* orthorhombic Ga$_{11}$Os$_{25}$Hf$_{19}$ (No. 42): r²SCAN shear modulus 131 GPa, Young's modulus 330 GPa
* tetragonal ordered Sr$_{0.2}$Ca$_{0.8}$O (No. 87): r²SCAN shear modulus 75 GPa, Young's modulus 184 GPa
* trigonal La$_{3}$C$_{12}$As$_{2}$ (No. 164): r2SCAN+D4 shear modulus 58 GPa, Young's modulus 149 GPa
* orthorhombic ordered Ga$_{0.25}$Al$_{0.75}$N (No. 31): r²SCAN shear modulus 128 GPa, Young's modulus 318 GPa
* tetragonal WNa$_{5}$SbSe$_{8}$ (No. 81): r2SCAN+rVV10 shear modulus 8 GPa, Young's modulus 21 GPa
* CsBa3Ir6O19 (R3): r²SCAN shear modulus 50 GPa, Young's modulus 131 GPa
* ScOF (C2/m): r2SCAN+rVV10 shear modulus 30 GPa, Young's modulus 80 GPa
* In2Ga3AlAs6 (P1): r2SCAN+rVV10 shear modulus 40 GPa, Young's modulus 100 GPa
* orthorhombic YLuGe$_{2}$ (No. 38): r²SCAN shear modulus 60 GPa, Young's modulus 146 GPa
* orthorhombic NiAc$_{2}$Si (No. 38): r²SCAN shear modulus 19 GPa, Young's modulus 50 GPa
* trigonal InZn$_{2}$CuO$_{4}$ (No. 164): r²SCAN shear modulus 41 GPa, Young's modulus 112 GPa
* Ti2CrCo3Sb3 (Imm2): GGA-PBEsol shear modulus 74 GPa, Young's modulus 191 GPa
* monoclinic RhCuP$_{2}$O$_{7}$ (No. 4): r2SCAN+rVV10 shear modulus 48 GPa, Young's modulus 120 GPa
* tetragonal OsFeSc$_{4}$CsTe$_{2}$ (No. 123): r²SCAN shear modulus 27 GPa, Young's modulus 67 GPa
* monoclinic WY$_{2}$O$_{6}$ (No. 15): r²SCAN shear modulus 56 GPa, Young's modulus 146 GPa
* orthorhombic HfAu$_{2}$MgO$_{4}$ (No. 60): r²SCAN shear modulus 42 GPa, Young's modulus 114 GPa
* scheelite-type ZnSrF$_{4}$: r²SCAN shear modulus 20 GPa, Young's modulus 54 GPa
* tetragonal MnSb$_{2}$O$_{6}$ (No. 136): r²SCAN shear modulus 89 GPa, Young's modulus 232 GPa
* Mg4CdTe5 (I-4): r²SCAN shear modulus 14 GPa, Young's modulus 37 GPa
* hexagonal Ni$_{12}$Li$_{2}$As$_{7}$ (No. 174): r2SCAN+rVV10 shear modulus 31 GPa, Young's modulus 87 GPa
* tetragonal Ba$_{5}$Ti$_{3}$O$_{12}$ (No. 129): r2SCAN+rVV10 shear modulus 59 GPa, Young's modulus 149 GPa
* CsAuSn15Te15 (P1): r2SCAN+rVV10 shear modulus 17 GPa, Young's modulus 44 GPa
* Ta4WC4 (P4/nmm): r²SCAN shear modulus 202 GPa, Young's modulus 503 GPa
* Ti3NbC2N2 (R-3m): r²SCAN shear modulus 203 GPa, Young's modulus 494 GPa
* rhombohedral MnFe$_{2}$Sb$_{2}$P$_{6}$O$_{24}$ (No. 148): r2SCAN+U shear modulus 49 GPa, Young's modulus 119 GPa
* YZr8N9 (I4/mmm): r²SCAN shear modulus 156 GPa, Young's modulus 388 GPa
* rhombohedral MnFeVSb$_{2}$P$_{6}$O$_{24}$ (No. 146): r2SCAN+U shear modulus 45 GPa, Young's modulus 112 GPa
* BaSrRu2Rh2As4 (P-4m2): r²SCAN shear modulus 41 GPa, Young's modulus 106 GPa
* NdAgCl4 (P3): r2SCAN+rVV10 shear modulus 18 GPa, Young's modulus 49 GPa
* orthorhombic IrSiAs (No. 31): r²SCAN shear modulus 120 GPa, Young's modulus 295 GPa
* rhombohedral NiSiO$_{3}$ (No. 148): r²SCAN shear modulus 130 GPa, Young's modulus 331 GPa
* LaP5 (P21/m): r²SCAN shear modulus 26 GPa, Young's modulus 64 GPa